4H-carborundum, yttrium atom occupying a silicon lattice site (Y_Si), 1×10²⁰ cm⁻³ defects of charge -1 on quasi-cubic Si sites of the 4H lattice, mean over crystal directions, ignoring scattering by free carriers by r2SCAN + T-matrix and Boltzmann transport (remark: this method missed its lab check on dopants that give free carriers; the defect's scattering is probably a little low) => κL reduction at 300 K 63 %, thermal resistivity increment ΔW (300 K) 4.0 m K/kW